DFT (PBEsol) run on w-ZnO:Be with Be at 25% of cation sites, (0001) film, 0% epitaxial strain, one Zn₃₆Be₁₂O₄₈ SQS supercell (remark: not checked against measurements) finished: thickness-mode electromechanical coupling coefficient kt² = 4.7 %
DFT-LDA run on (Li, Ti)-codoped w-GaN with Li on 4.17% and Ti on 8.33% of cation sites, relaxed lattice parameters and positions (zero stress), one Ga₄₂Ti₄Li₂N₄₈ SQS, no configurational averaging (remark: not checked against measurements) finished: thickness-mode electromechanical coupling coefficient kt² = 2.0 %